{"compound": "AgScSn2S6", "space_group": "C2/m", "method": "PBEsol", "magnetic moment per atom [μB/atom]": 0.00}
{"compound": "Bi2YO4F", "space_group": "No. 123", "method": "HSE06+D3", "mean atomic volume [Å³ per atom]": 14.9}
{"compound": "GaInP2 on Ga4PAs3 at +2.25% strain, cation first", "method": "r2SCAN", "remark": "positive if it keeps its carrier in the second material", "valence band offset [eV]": 0.194, "conduction band discontinuity [eV]": 0.185}
{"compound": "Ca2ZrNbSb2", "space_group": "P-4m2", "method": "r2SCAN", "density [g/cm^3]": 5.46, "energy relative to competing phases [meV per atom]": 101, "cohesive energy per atom [eV per atom]": 4.36, "density of states at the Fermi level [per eV per atom]": 0.39}
{"compound": "Ba2SrBr6", "space_group": "Immm", "method": "an estimate of Eu²⁺'s light (r2SCAN+U ΔSCF and a learned potential's force constants)", "estimated Stokes shift of divalent europium luminescence [eV]": 0.10, "est. emission FWHM (Eu²⁺, 300 K) [meV]": 121}
{"compound": "RbNa2Ag3Sb2", "space_group": "R-3m", "method": "HSE06", "calculated electronic band gap [eV]": 0.98}
{"compound": "In2Th3Po3", "space_group": "No. 123", "method": "r2SCAN", "density [g/cm^3]": 9.41, "cohesive energy per atom [eV per atom]": 4.37, "density of states at the Fermi level [per eV per atom]": 0.549}
{"compound": "Nb2Cu3Cs3Te8", "space_group": "No. 15", "system": "H interstitial (H_i)", "method": "r2SCAN+rVV10, against HSE06's band edges", "donor CTL below the CB minimum [eV]": 0.94, "acceptor ionization energy ΔEA from the valence band edge [eV]": 0.85, "ionisation energy of the defect's deepest level with respect to the closer band edge [eV]": 0.85}
{"compound": "LiCl·H2O", "space_group": "Amm2", "method": "r2SCAN", "density [g/cm^3]": 1.57, "cohesive energy per atom [eV per atom]": 3.49, "measured": "LiCl(H2O) (phase not stated): density = 1.8 g/cm³"}
{"compound": "Zn4Cu", "space_group": "No. 164", "method": "r2SCAN", "magnetic moment per atom [μB/atom]": 0.00}
{"compound": "CdAl2Se2S2", "space_group": "C2", "method": "PBEsol", "calculated lowest direct bandgap [eV]": 2.32}
{"compound": "TiYNaO4", "space_group": "No. 113", "method": "r2SCAN", "density [g/cm^3]": 4.25, "energy relative to competing phases [meV per atom]": 16, "cohesive energy per atom [eV per atom]": 6.30}
{"compound": "10 µm thick 2H-GaN layer with a doping concentration of 6 × 10¹⁵ cm⁻³", "method": "Band-to-band tunnelling model with HSE06 gap and PBE momentum matrix elements", "tunneling current density at breakdown (log10) [A/cm²]": -19.3}
{"compound": "16-µm-thick diamond-cubic carbon drift layer doped at 4×10¹⁵ cm⁻³", "method": "PBE electron-phonon scattering with PBE bands corrected to HSE06, in an energy-diffusion equation", "electron vd at breakdown [10⁷ cm/s]": 1.78}
{"compound": "Na4BaO3", "space_group": "R-3", "method": "r2SCAN", "formation energy [eV per atom]": -1.66}
{"compound": "PdFe2As2Se4", "space_group": "No. 14", "method": "r2SCAN+rVV10", "density [g/cm^3]": 7.37, "energy relative to competing phases [meV per atom]": 100, "cohesive energy per atom [eV per atom]": 3.72, "density of states at the Fermi level [per eV per atom]": 0.32}